DFT results

Q: What does ωB97M-V//ωB97X-D3(BJ) give for the gas-phase dissociation CoCp(C2H4)2⁺ → Co(C2H4)2⁺ + Cp (remark: not checked against measurements; the double hybrid and the other functionals disagree)?
A: The dissociation energy at 0 K is 2.31 eV.

Q: What does ωB97M-V//ωB97X-D3(BJ) give for the gas-phase dissociation ZnF(acac)⁻ → ZnF + acac⁻ (acac: acetylacetonato) (remark: not checked against measurements)?
A: The dissociation energy at 0 K is 1.86 eV.

Q: What does ωB97M-V//ωB97X-D3(BJ) give for the gas-phase dissociation NiBr(NH2)⁻ → Ni(NH2) + Br⁻ (remark: not checked against measurements)?
A: The dissociation energy at 0 K is 2.42 eV.

Q: What does ωB97M-V//ωB97X-D3(BJ) give for the gas-phase dissociation CF3NF2⁺ → NF2CF2 + F⁺ (parent molecule: pentafluoromethylamine) (remark: not checked against measurements)?
A: The dissociation energy at 0 K is 11.61 eV.

Task: estimate the ωB97M-V//ωB97X-D3(BJ) result for the gas-phase dissociation InMe2(acac)⁻ → InMe(acac)⁻ + CH3 (acac: acetylacetonato) (remark: not checked against measurements).
Answer: dissociation energy at 0 K 1.48 eV

Task: estimate the ωB97M-V//ωB97X-D3(BJ) result for the gas-phase dissociation BCl3(SMe2)⁻ (in loosely held pieces) → BCl3⁻ + Me2S (remark: not checked against measurements).
Answer: dissociation energy at 0 K 1.04 eV

Q: What does ωB97M-V//ωB97X-D3(BJ) give for the gas-phase dissociation InMe2(GeH3)⁺ → InMe2⁺ + GeH3 (remark: not checked against measurements)?
A: The dissociation energy at 0 K is 0.54 eV.

Task: estimate the ωB97M-V//ωB97X-D3(BJ) result for the gas-phase dissociation WMe5⁺ → WMe4 + CH3⁺ (remark: not checked against measurements).
Answer: dissociation energy at 0 K 4.84 eV